Calculated properties

We ran r²SCAN+SOC on BaInO3 (space group #221) and found that its density of electronic states g(E) within roughly 0.4 eV on either side of the Fermi level is 0.882 states/eV per atom.
When B substituting for C in Mo2GaC MAX phase (space group P63/mmc) (1 in 8) is calculated with HSE06, the density of electronic states g(E) within roughly 0.4 eV on either side of the Fermi level is 0.424 states/eV per atom.
When TiFeIrIn (space group #216) is calculated with LDA, the density of electronic states g(E) within roughly 0.4 eV on either side of the Fermi level is 0.512 states/eV per atom.
When CsCl-type VRu is calculated with LDA, the density of electronic states g(E) within roughly 0.4 eV on either side of the Fermi level is 1.695 states/eV per atom.
When Ga substituting for Sn in ZrTi2SnS8 (space group P2/m) (1 in 4) is calculated with rVV10, the density of electronic states g(E) within roughly 0.4 eV on either side of the Fermi level is 0.240 states/eV per atom.
When Cr-site Mo in CrAu5 (space group #65) (1 in 4) is calculated with r²SCAN+rVV10, the density of electronic states g(E) within roughly 0.4 eV on either side of the Fermi level is 0.362 states/eV per atom, the spin polarization near the Fermi level is -2.91 %, the total spin moment per cell is 0.715 Bohr magnetons and the largest atomic spin magnetic moment is 3.969 Bohr magnetons.
When Hf5CuPb3 (space group #193) is calculated with optB88-vdW, the density of electronic states g(E) within roughly 0.4 eV on either side of the Fermi level is 0.731 states/eV per atom.
When ZrInTe (space group #129) is calculated with SCAN+rVV10, the density of electronic states g(E) within roughly 0.4 eV on either side of the Fermi level is 0.522 states/eV per atom.
We ran r2SCAN on La2RhSe (space group #166) and found that its density of electronic states g(E) within roughly 0.4 eV on either side of the Fermi level is 0.528 states/eV per atom.
We ran HSE12s on Al-site Ga (site 3 of 3) in RuNi4Al5 (space group #123) (1 in 20) and found that its density of electronic states g(E) within roughly 0.4 eV on either side of the Fermi level is 0.293 states/eV per atom.
We ran r2SCAN on Re substituting for W (site 2 of 3) in W7Mo5 (space group Cmmm) (1 in 14) and found that its density of electronic states g(E) within roughly 0.4 eV on either side of the Fermi level is 0.543 states/eV per atom.
We ran HSE12s on a neutral C interstitial defect in MgLaSn (space group #129) (24-atom cell) and found that its density of electronic states g(E) within roughly 0.4 eV on either side of the Fermi level is 0.508 states/eV per atom.
When Zn substituting for Ga in SrIrGaO6 (space group P312) (1 in 6) is calculated with HSE06, the density of electronic states g(E) within roughly 0.4 eV on either side of the Fermi level is 0.151 states/eV per atom.
We ran HSE06 on Ca-site Sc in Ca2Pt3CuGa4 (space group #115) (1 in 8) and found that its density of electronic states g(E) within roughly 0.4 eV on either side of the Fermi level is 0.407 states/eV per atom.
When ScCrO4 (space group #141) is calculated with r2SCAN, the density of electronic states g(E) within roughly 0.4 eV on either side of the Fermi level is 0.313 states/eV per atom, the spin polarization near the Fermi level is 99.57 % and the largest atomic spin magnetic moment is 0.867 Bohr magnetons.
When Al-site Ir in A15 Nb3Al (1 in 8) is calculated with HSE06, the density of electronic states g(E) within roughly 0.4 eV on either side of the Fermi level is 0.876 states/eV per atom.
When a neutral W vacancy defect in ZnWF6 (space group #148) (32-atom cell) is calculated with WC, the density of electronic states g(E) within roughly 0.4 eV on either side of the Fermi level is 0.630 states/eV per atom.
We ran AM05 on La4AsPSe2 (space group #5) and found that its density of electronic states g(E) within roughly 0.4 eV on either side of the Fermi level is 0.415 states/eV per atom.
We ran r2SCAN on CoNiW2P4 (space group #164) and found that its density of electronic states g(E) within roughly 0.4 eV on either side of the Fermi level is 0.298 states/eV per atom.
We ran SCAN+rVV10 on Fe3Co4Al (space group P4/mmm) and found that its density of electronic states g(E) within roughly 0.4 eV on either side of the Fermi level is 0.227 states/eV per atom, its spin polarization near the Fermi level is 34.24 % and its largest atomic spin magnetic moment is 2.995 Bohr magnetons.
We ran r2SCAN on NbCo6Al5 (space group #65) and found that its density of electronic states g(E) within roughly 0.4 eV on either side of the Fermi level is 0.395 states/eV per atom, its spin polarization near the Fermi level is 47.84 % and its largest atomic spin magnetic moment is 0.630 Bohr magnetons.
When Sc-site Zn in AlB2-type ScB2 (1 in 8) is calculated with PBEsol, the density of electronic states g(E) within roughly 0.4 eV on either side of the Fermi level is 0.263 states/eV per atom.
When Ca-site Hf in Ca6YSe8 (space group #139) (1 in 12) is calculated with HSE06, the density of electronic states g(E) within roughly 0.4 eV on either side of the Fermi level is 0.000 states/eV per atom.
We ran PBEsol on La2Zn2In (space group #127) and found that its density of electronic states g(E) within roughly 0.4 eV on either side of the Fermi level is 0.811 states/eV per atom.